Computed values

Crystal  System  Theory  Distance from Al to P (the nearest P) [Å]  Stretching force constant between Al and P (the nearest P) [eV/Å²]  Distance from Al to P (the 2nd to 4th nearest P) [Å]  Stretching force constant between Al and P (the 2nd to 4th nearest P) [eV/Å²]  Distance from Al to Ga (the nearest Ga) [Å]  Stretching force constant between Al and Ga (the nearest Ga) [eV/Å²]
zinc-blende GaP  Al interstitial (Al_i), net charge +1 e  PBEsol  2.32  8.0  2.43  4.9  2.56  4.6